| Crystal | Space group | System | Functional | Remark | Result |
|---|---|---|---|---|---|
| tetragonal Mg4LaIn3 | No. 123 | - | DFT (PBEsol) | - | density of states within about 0.2 eV of the Fermi energy 0.385 states/eV per atom; Voigt–Reuss–Hill shear modulus 24.32 GPa; Hill-averaged Young's modulus 62.14 GPa; c11 72.06 GPa; c12 34.92 GPa; c13 32.86 GPa |
| tetragonal YRh2AlGe | No. 129 | - | hybrid DFT (HSE06) | - | density of states within about 0.2 eV of the Fermi energy 0.435 states/eV per atom |
| hexagonal CaRh3Si2 | No. 191 | - | DFT-LDA | - | density of states within about 0.2 eV of the Fermi energy 0.283 states/eV per atom |
| tetragonal Au6InGe | No. 139 | - | vdW-DF-cx | - | density of states within about 0.2 eV of the Fermi energy 0.314 states/eV per atom |
| monoclinic RuRhCo4 | No. 12 | - | HSE03 | doubtful: the cells may be in different spin or electronic states, so their differences needn't come from the stated change | density of states within about 0.2 eV of the Fermi energy 0.358 states/eV per atom; spin polarization near EF -17.92 %; largest atomic spin magnetic moment 2.215 Bohr magnetons |
| tetragonal V7Ru | No. 139 | -4.5% uniaxial strain along [001], other dimensions held | DFT (PBEsol) | - | density of states within about 0.2 eV of the Fermi energy 0.934 states/eV per atom; energy relative to the unstrained structure 29.71 meV/atom; uniaxial stress σ (positive in tension) -17.90 GPa |
| monoclinic Ni2AgSn6 | No. 12 | -0.75% biaxial strain in the (001) plane | DFT (PBEsol) | - | density of states within about 0.2 eV of the Fermi energy 0.415 states/eV per atom; energy relative to the unstrained structure 0.561 meV/atom; half-trace of the in-plane stress tensor (compression negative) -0.611 GPa |
| Zr3S3Se2Te | P3m1 | +1.6% biaxial strain in the (0001) plane, other dimensions held | r2SCAN+D3(BJ) | - | density of states within about 0.2 eV of the Fermi energy 0.201 states/eV per atom; energy relative to the unstrained structure 4.804 meV/atom; half-trace of the in-plane stress tensor (compression negative) 2.068 GPa |